First-principles data

RPBE gives a silicon dangling bond back-bonded to three oxygen atoms near the interface of SiO2 with Si0.75Ge0.25(001) coherently strained to Si (3.6 Å into the amorphous SiO2 from interface 2, total charge 0, reaction: Si• + HF → Si-F + H) (remark: one path at one site in one model; not checked against measurements) a reaction energy from separated reactants to separated products of -0.68 eV.
HSE06 on r2SCAN geometries gives an O atom (bonded to 3 Ga; 3.88 Å from the defect) at an O vacancy holding two H (charge 0; as two H on metals; the missing O was bonded to 1 In, 1 Ga and 1 Zn; nearest metals Ga at 1.7 Å, Zn at 2.1 Å, In at 2.3 Å, Ga at 3.3 Å and Ga at 3.7 Å) in amorphous In-Ga-Zn-O (In:Ga:Zn = 1:4:1) (remark: such values missed their lab check; a learned potential made the glass) a quadrupole coupling C_Q of ¹⁷O of 5.00 MHz.